AlNbRu4Ti2 (No. 166), Pb replacing Al (Pb_Al), 1 in 4
functional: MACE-MPA-0 (machine-learned potential)
substitutional energy: 2.97 eV

HfTa3C4 (Pm-3m), B substituting for C (next to 2 Hf and 4 Ta), 1 in 16
functional: r²SCAN+D3(BJ)-ATM
remark: doubtful
substitutional energy: 0.34 eV

CN2Ti3 (No. 164), Sn replacing Ti (Sn_Ti) (next to 3 C and 3 N), 1 in 12
functional: PET-OMAD-S (machine-learned potential)
substitutional energy: 6.54 eV

Al2GaN3 (No. 156), Mg replacing Al (Mg_Al) (site 1 of 4), 1 in 16
functional: SevenNet-l3i5 (machine-learned potential)
substitutional energy: 2.59 eV